Calculated properties

r2SCAN ΔSCF on HSE06 geometries gives a Si atom (bonded to 2 O at 1.65 Å and 2 Si at 2.31 to 2.37 Å; 0.7 Å into the amorphous SiO2 from the interface) in a stack of SiO2 on (001) silicon under 1.5% in-plane biaxial compression (remark: atoms' shifts narrowly missed their lab check; one small model of the interface; the frozen core made Si's shifts 12% too large in test molecules; includes this model's interface dipole) a Si 2p CLS vs. mean BE inside the Si of 1.93 eV.